ordered Zr$_{0.5}$Ti$_{0.5}$O$_2$ (I4$_1$md), neutral Zr vacancy (VZr), 36 atoms per supercell; PBEsol (remark: doubtful: the moment doesn't fit the electron count, so bands are partly filled on this k-mesh); net spin magnetic moment per cell 3.777 μB; largest local spin magnetic moment μ$_{spin}$ 0.605 μB
scandium sesquitelluride (R$\bar{3}$c), (0001) surface plane, slab thickness = 6.6 Å; PET-OMat-S+D3(BJ) (machine-learned potential); surface formation energy 0.91 J/m2
ordered In$_2$S$_{1.5}$Se$_{1.5}$ (Pm), two-dimensional (2D) nanosheet, 1-layer; r2SCAN+D3(BJ); mean NN distance 2.561 Å; vertical height h between the lowest and highest atoms 11.77 Å; lattice parameter along the a axis 3.864 Å; length of lattice vector b 9.586 Å
intermetallic BaAuSn (Imm2); PET-OMat-S (machine-learned potential) (remark: without LO-TO splitting); highest-frequency Γ mode without LO–TO splitting 128 cm-1